Calculated properties

monoclinic Ag₁₆Hg₈MoSi₇O₃₂ in P2
functional: HSE06
theoretical bandgap: 0.00 eV

CaNiGa4 in Cmcm
functional: LDA
theoretical bandgap: 0.00 eV

tetragonal Lu₂IrGa₈ intermetallic in P4/mmm, (101) surface
functional: r²SCAN
work function: 3.98 eV

tetragonal SrAu₄Cd₂ intermetallic in I4/mmm, (110) surface
functional: r²SCAN
surface energy γ: 0.76 J m⁻²